DFT results

At the r²SCAN+rVV10 level, N2O adsorption on GaN(0001) covered by NH2 on 0.75 and NH3 on 0.25 of the top Ga atoms (molecular adsorption, coverage 0.95 nm⁻²) (remark: the slab has an unscreened polarization field) shows a closest-contact distance between adsorbate N and surface H atoms not bonded to each other of 2.70 Å, a largest change in N-N bond length on adsorption of -0.001 Å and a largest adsorption-induced change in N-O bond length of 0.000 Å.